HSE06 predicts that CuNiMnO4 (space group P4322) (temperature: 300, grain: 20) (remark: without scattering by spins) has a lattice thermal conductivity in its best direction at 300 K by the Boltzmann equation in HSE06 of 4.30 W/(m K), a mean lattice thermal conductivity with one isotope of each element at 300 K by the Boltzmann equation in HSE06 of 3.36 W/(m K), a lattice thermal conductivity along a at 300 K by the Boltzmann equation in HSE06 of 2.84 W/(m K), a lattice thermal conductivity along b at 300 K by the Boltzmann equation in HSE06 of 2.84 W/(m K) and a lattice thermal conductivity along c at 300 K by the Boltzmann equation in HSE06 of 4.30 W/(m K).

HSE06 gives Ba(IO3)2 (space group C2/c) a lattice thermal conductivity in its best direction at 300 K by the Boltzmann equation in HSE06 of 1.38 W/(m K).

HSE06 gives La4O4S3 (space group Amm2) a lattice thermal conductivity in its best direction at 300 K by the Boltzmann equation in HSE06 of 7.27 W/(m K).

HSE06 predicts that Ho5CuS4 (space group I4/m) (temperature: 300) (remark: without scattering by electrons; metallic, and in good metals electrons carry most of the heat; the lattice part leaves out scattering by electrons, so may be too high) has a lattice thermal conductivity in its best direction at 300 K by the Boltzmann equation in HSE06 of 27.75 W/(m K), a mean lattice thermal conductivity with one isotope of each element at 300 K by the Boltzmann equation in HSE06 of 25.49 W/(m K), a lattice thermal conductivity along a at 300 K by the Boltzmann equation in HSE06 of 24.21 W/(m K), a lattice thermal conductivity along b at 300 K by the Boltzmann equation in HSE06 of 24.21 W/(m K) and a lattice thermal conductivity along c at 300 K by the Boltzmann equation in HSE06 of 27.75 W/(m K).

HSE06 gives ZnAlPS (space group R3m, no. 160) a lattice thermal conductivity in its best direction at 300 K by the Boltzmann equation in HSE06 of 23.29 W/(m K).

HSE06 gives Ag2CdGeTe4 (space group I-4, no. 82) a lattice thermal conductivity in its best direction at 300 K by the Boltzmann equation in HSE06 of 1.30 W/(m K).

HSE06 predicts that zabuyelite (lithium carbonate) (space group C2/c, no. 15) (temperature: 300) has a lattice thermal conductivity in its best direction at 300 K by the Boltzmann equation in HSE06 of 8.93 W/(m K), a mean lattice thermal conductivity with one isotope of each element at 300 K by the Boltzmann equation in HSE06 of 7.02 W/(m K), a share of the heat-carrying phonons' scattering that is by four-phonon collisions at 300 K by the Boltzmann equation in HSE06 of 31.7 %, a free path beyond which half of the heat is carried at 300 K by the Boltzmann equation in HSE06 of 35.6 nm, a lattice thermal conductivity along a at 300 K by the Boltzmann equation in HSE06 of 8.36 W/(m K) and a lattice thermal conductivity along b at 300 K by the Boltzmann equation in HSE06 of 7.60 W/(m K). As measured, Li2CO3 (C2/c) has a thermal conductivity of 1.463 W/(m K) (solid).

HSE06 predicts that geikielite (magnesium titanate) (temperature: 300) has a lattice thermal conductivity in its best direction at 300 K by the Boltzmann equation in HSE06 of 11.46 W/(m K), a mean lattice thermal conductivity with one isotope of each element at 300 K by the Boltzmann equation in HSE06 of 11.25 W/(m K), a share of the heat-carrying phonons' scattering that is by four-phonon collisions at 300 K by the Boltzmann equation in HSE06 of 4.6 %, a free path beyond which half of the heat is carried at 300 K by the Boltzmann equation in HSE06 of 43.7 nm, a lattice thermal conductivity along a at 300 K by the Boltzmann equation in HSE06 of 11.46 W/(m K) and a lattice thermal conductivity along b at 300 K by the Boltzmann equation in HSE06 of 11.46 W/(m K). In the lab, it shows a thermal conductivity of 6.7 W/(m K) (ceramic, 298 K, 1.7% porosity).

HSE06 gives 8H-silicon carbide a lattice thermal conductivity in its best direction at 300 K by the Boltzmann equation in HSE06 of 432.98 W/(m K).

HSE06 gives Li2MgF4 (space group P4122, no. 91) (temperature: 300) a lattice thermal conductivity in its best direction at 300 K by the Boltzmann equation in HSE06 of 3.99 W/(m K), a mean lattice thermal conductivity with one isotope of each element at 300 K by the Boltzmann equation in HSE06 of 3.86 W/(m K), a share of the heat-carrying phonons' scattering that is by four-phonon collisions at 300 K by the Boltzmann equation in HSE06 of 10.5 %, a free path beyond which half of the heat is carried at 300 K by the Boltzmann equation in HSE06 of 20.2 nm, a lattice thermal conductivity along a at 300 K by the Boltzmann equation in HSE06 of 3.76 W/(m K) and a lattice thermal conductivity along b at 300 K by the Boltzmann equation in HSE06 of 3.76 W/(m K).

HSE06 gives NaGe3P3 (space group Pmc21, no. 26) (temperature: 300) a lattice thermal conductivity in its best direction at 300 K by the Boltzmann equation in HSE06 of 8.77 W/(m K), a mean lattice thermal conductivity with one isotope of each element at 300 K by the Boltzmann equation in HSE06 of 3.88 W/(m K), a share of the heat-carrying phonons' scattering that is by four-phonon collisions at 300 K by the Boltzmann equation in HSE06 of 14.5 %, a free path beyond which half of the heat is carried at 300 K by the Boltzmann equation in HSE06 of 25.3 nm, a lattice thermal conductivity along a at 300 K by the Boltzmann equation in HSE06 of 8.77 W/(m K) and a lattice thermal conductivity along b at 300 K by the Boltzmann equation in HSE06 of 0.69 W/(m K).

HSE06 gives pyrochlore Y2Ge2O7 (space group Fd-3m) a lattice thermal conductivity in its best direction at 300 K by the Boltzmann equation in HSE06 of 6.54 W/(m K).